DFT results

Formula; Symmetry; Method; Remark; Result
silicon disulfide; C2/c, no. 15; PET-OMat-S+D3(BJ) (machine-learned potential); -; "Voigt–Reuss–Hill shear modulus 12.08 GPa; Hill-averaged Young's modulus 29.62 GPa; Poisson's ratio (Voigt–Reuss–Hill average) 0.226"
Fe6Co4PtNi; P4mm, no. 99; SevenNet-0 (machine-learned potential); doubtful: it relaxed to a cell whose proportions differ from the given one's by over 8%; "Voigt–Reuss–Hill shear modulus 47.90 GPa; Hill-averaged Young's modulus 125.5 GPa; elastic stiffness constant C11 153.5 GPa; elastic stiffness constant C12 54.58 GPa; elastic stiffness constant C13 112.0 GPa; elastic stiffness constant C33 185.0 GPa"
Cs4Co2Se3SF2; Cm; DFT-PBEsol; -; "Voigt–Reuss–Hill shear modulus 26.61 GPa; Hill-averaged Young's modulus 67.91 GPa; maximum zone-centre phonon frequency ω_max of the modelled cell 296.8 cm⁻¹; mixing enthalpy with respect to P-3m1 Cs2CoS2F and P-3m1 Cs2CoSe2F 3.851 meV per atom; Poisson's ratio (Voigt–Reuss–Hill average) 0.276; longitudinal sound velocity vl (polycrystalline) 3.853 km s⁻¹"
Ta2CoAl3; P63/mmc, no. 194; EAM (force field); doubtful: it relaxed to a cell whose proportions differ from the given one's by over 8%; "Voigt–Reuss–Hill shear modulus 33.89 GPa; Hill-averaged Young's modulus 93.34 GPa; elastic stiffness constant C11 169.0 GPa; elastic stiffness constant C12 99.28 GPa; elastic stiffness constant C13 101.7 GPa; elastic stiffness constant C33 199.2 GPa"
Sc7Co2Se2; Imm2, no. 44; MACE-MPA-0 (machine-learned potential); -; "Voigt–Reuss–Hill shear modulus 38.90 GPa; Hill-averaged Young's modulus 100.6 GPa; Poisson's ratio (Voigt–Reuss–Hill average) 0.293; longitudinal sound velocity vl (polycrystalline) 5.418 km s⁻¹; transverse sound velocity vt of the polycrystalline aggregate 2.930 km s⁻¹; Debye characteristic temperature from elastic data 360.6 K"
SrCuFeCoF8; Cmm2; PET-OMat-S (machine-learned potential); -; "Voigt–Reuss–Hill shear modulus 22.60 GPa; Hill-averaged Young's modulus 60.97 GPa; maximum zone-centre phonon frequency ω_max of the modelled cell 427.7 cm⁻¹; mixing enthalpy with respect to Cmmm SrCuCo2F8 and Cmmm SrCuFe2F8 0.930 meV per atom; Poisson's ratio (Voigt–Reuss–Hill average) 0.349; longitudinal sound velocity vl (polycrystalline) 4.885 km s⁻¹"
MgHf4N5; I4/m, no. 87; PET-OMat-S (machine-learned potential); -; "Voigt–Reuss–Hill shear modulus 163.0 GPa; Hill-averaged Young's modulus 398.1 GPa; elastic stiffness constant C11 472.2 GPa; elastic stiffness constant C12 124.5 GPa; elastic stiffness constant C13 108.0 GPa; elastic stiffness constant C33 518.9 GPa"
SrBiO3; R3, no. 146; DFT-PBEsol; -; "Voigt–Reuss–Hill shear modulus 36.69 GPa; Hill-averaged Young's modulus 97.32 GPa; elastic stiffness constant C11 167.6 GPa; elastic stiffness constant C12 101.6 GPa; elastic stiffness constant C13 58.59 GPa; elastic stiffness constant C33 108.2 GPa"